Computed values

Calculations on adsorbed CHCHCHCCH on Al-terminated θ-CuAl₂(001) with rev-vdW-DF2 yield a nearest surface Al distance from adsorbate C of 1.96 Å, a longest C-H bond length in the adsorbate of 1.11 Å and a longest carbon-carbon bond length in the adsorbate of 1.45 Å.